Simulation summary

formula	system	functional	remark	incorporation energy E_inc, negative for favourable incorporation [eV]
clean strained-Si (001) surface (2×1, +1.5% in-plane strain)	reaction In (adatom) + Si (top layer) → In (top layer) + Si (adatom) (incorporation of an adatom), periodic surface cell, 2.44 nm²	rev-vdW-DF2//r2SCAN+rVV10	not checked against measurements; includes a change in the dimers' buckling and spins	0.66